CaCo2PtO6 (space group C2/m) by r2SCAN -> magnetization M 0.00 μB/atom
Y2Rh3GeH2 (space group R-3m) by r2SCAN -> heat of formation -0.68 eV atom⁻¹
Hg₃AsSe₄Br (space group P6₃mc) by an independent-particle absorption spectrum (r²SCAN+rVV10, shifted to HSE06's gap) -> birefringence value (Δn) at λ = 589 nm 0.627, index of refraction at 589 nm 3.35, computed blueshift of the optical absorption onset from the electronic band gap 0.28 eV
Li₂TlBi₃F₁₆ (space group P2) by r²SCAN, static, by perturbation theory -> static powder d_eff 8.36 pm/V, max. static d_eff (all polarizations parallel) 14.06 pm/V
Ra₃Au (space group Immm), wavelength: 633, thickness: 10 by r²SCAN, from the optical spectrum -> ωp,intra 2.40 eV
CaMg₂Hg (space group Cmcm) by r2SCAN -> photon-energy span of the hyperbolic band 0.00 eV, chroma in the L*a*b* color space 4, L* 87, redness (a*) 0.00, CIE b* -4, smallest principal value of ħω_p 4.10 eV
KLi₂LaCl₆ (space group P312) by r²SCAN+rVV10 -> average volume per atom 26.1 Å³ per atom
ZrPd3 (space group Pm-3m) by r2SCAN -> magnetization M 0.00 μB/atom